Computed values

Crystal, Case, Method, Remark, Work of separation (W_sep) [J m⁻²]
symmetric Σ17 (410) tilt boundary about [001] in rock-salt-structured TiN, -, r2SCAN, not checked against measurements, 1.64
Σ43 (335)[1-10] symmetric tilt grain boundary in fcc Cu, -, PBEsol, not checked against measurements; the work of separation may be too high; may not be converged; may depend on the cell's size, 3.00
Σ33 (225)[1-10] symmetric tilt grain boundary in diamond-cubic Si, -, HSE06, not checked against measurements, 2.58
Σ35 (513)[11-2] symmetric tilt grain boundary in bcc Mo, -, PBEsol, not checked against measurements, 4.70
Σ11 (110) twist grain boundary in bcc W, -, r2SCAN, not checked against measurements, 5.60
the Σ11 (332)[1-10] symmetric tilt grain boundary in rock-salt TaC, -, r2SCAN, not checked against measurements; a lower structure may exist, 5.21
Σ43 (335)[1-10] symmetric tilt grain boundary in rock-salt MgO, -, HSE06, not checked against measurements, 2.42
the (1 0 11)[010] symmetric tilt grain boundary in C11b WSi2, -, RPBE, not checked against measurements, 3.00
Σ39 (752)[-111] symmetric tilt grain boundary in bcc Ta, -, r2SCAN, not checked against measurements, 4.27
(21-31) twin boundary in hcp ruthenium, -, PBEsol, not checked against measurements, 5.44
β-Sn (411) twin boundary, -, RPBE, not checked against measurements, 0.48
the Σ3 (22-1)/(001)[1-10] asymmetric tilt grain boundary in rock-salt ZrN, -, RPBE, not checked against measurements; a lower structure may exist; the cut leaves faces that lie above the crystal's plain ones, 2.28
Σ41 (910)[001] symmetric tilt grain boundary in fcc Ir, -, RPBE, not checked against measurements, 3.79
the (311) twin boundary in C54 TiSi2, with a the shortest axis and c the longest, PBEsol, not checked against measurements, 3.11
Σ5 (210)[001] symmetric tilt grain boundary in C11b MoSi2, -, RPBE, not checked against measurements, 2.86
Σ29 (423)[11-2] symmetric tilt grain boundary in CsCl-type RuAl, -, r2SCAN, not checked against measurements, 4.03